r2SCAN predicts that Ga<sub>3</sub>Sb<sub>2</sub>P(010) [Imm2] (thickness t = 6.2 Å) has a mean distance to the closest neighbouring atom of 2.475 angstrom, a geometric slab thickness excluding atomic radii of 4.705 angstrom and a minimum nearest-neighbour distance of 2.377 angstrom.
PBE predicts that LaLuO<sub>3</sub>(11-20) [P3m1] (thickness t = 5.6 Å) has a mean distance to the closest neighbouring atom of 2.171 angstrom, a geometric slab thickness excluding atomic radii of 4.604 angstrom and a minimum nearest-neighbour distance of 1.994 angstrom.
PBEsol gives Ru(10-10) (thickness t = 7.0 Å) a mean distance to the closest neighbouring atom of 2.596 angstrom, a geometric slab thickness excluding atomic radii of 5.181 angstrom and a minimum nearest-neighbour distance of 2.593 angstrom.
PBEsol predicts that rock salt ScN(110) [Fm-3m] (thickness t = 4.7 Å) has a mean distance to the closest neighbouring atom of 2.178 angstrom, a geometric slab thickness excluding atomic radii of 3.030 angstrom and a minimum nearest-neighbour distance of 2.168 angstrom.
PBE predicts that NiSi<sub>2</sub>(111) [Fm-3m] (thickness t = 9.4 Å) has a mean distance to the closest neighbouring atom of 2.330 angstrom, a geometric slab thickness excluding atomic radii of 7.617 angstrom and a minimum nearest-neighbour distance of 2.320 angstrom.
PBE gives Co<sub>2</sub>Cu(100) [I4/mmm] (thickness t = 3.8 Å) a mean distance to the closest neighbouring atom of 2.350 angstrom, a geometric slab thickness excluding atomic radii of 2.765 angstrom and a minimum nearest-neighbour distance of 2.220 angstrom.
PBEsol gives tetragonal WSi<sub>2</sub>(110) [I4/mmm] (thickness t = 9.1 Å) a mean distance to the closest neighbouring atom of 2.524 angstrom, a geometric slab thickness excluding atomic radii of 6.901 angstrom and a minimum nearest-neighbour distance of 2.494 angstrom.
PBEsol predicts that A-type Sc<sub>2</sub>O<sub>3</sub>(0001) (thickness t = 16.7 Å) has a mean distance to the closest neighbouring atom of 2.102 angstrom, a geometric slab thickness excluding atomic radii of 15.17 angstrom and a minimum nearest-neighbour distance of 2.025 angstrom.
r2SCAN+D3(BJ) predicts that a 2D slab of Sn<sub>2</sub>PtSSe<sub>5</sub> [Cm] (1-layer-thick film) has a mean distance to the closest neighbouring atom of 2.504 angstrom, a distance between the outermost atomic planes of 3.012 angstrom, a lattice parameter a of 6.476 angstrom and a cell parameter along the b axis of 11.23 angstrom.
PBEsol predicts that ScInAlN<sub>3</sub>(11-20) [P3m1] (thickness t = 6.2 Å) has a mean distance to the closest neighbouring atom of 2.013 angstrom, a geometric slab thickness excluding atomic radii of 4.888 angstrom and a minimum nearest-neighbour distance of 1.900 angstrom.
PBE predicts that the (110) surface of B19 TiPd [Pmma] (9.6 Å film) has a mean distance to the closest neighbouring atom of 2.613 angstrom, a geometric slab thickness excluding atomic radii of 8.101 angstrom and a minimum nearest-neighbour distance of 2.568 angstrom.
PBE predicts that thortveitite-type In<sub>2</sub>Si<sub>2</sub>O<sub>7</sub>(110) (thickness t = 15.7 Å) has a mean distance to the closest neighbouring atom of 1.733 angstrom, a geometric slab thickness excluding atomic radii of 14.84 angstrom and a minimum nearest-neighbour distance of 1.624 angstrom.